{"compound": "B1 gallium phosphide (001) surface", "system": "7.6-Å-thick slab", "method": "rSCAN", "remark": "doubtful: it includes the strain energy of another functional's geometry", "surface energy [J m⁻²]": 0.52, "measured": "GaP (F-43m): surface energy = 2.6 J/m² (single crystal, (100) face, indentation bend fracture)"}